| formula | case | method | remark | ¹⁷O quadrupolar coupling constant C_Q [MHz] |
|---|---|---|---|---|
| a-InGaZnO₄ model prepared by cooling at 3 K/ps | O atom (bonded to 2 In and 1 Zn; 3.43 Å from the defect) at interstitial H (charge +1; as a hydroxyl; nearest metals In at 2.6 Å, Zn at 2.6 Å, In at 2.6 Å, Ga at 2.7 Å and Zn at 2.9 Å) | LAK on r2SCAN geometries | such values missed their lab check; a learned potential made the glass; includes a lasting rearrangement of the glass | 4.31 |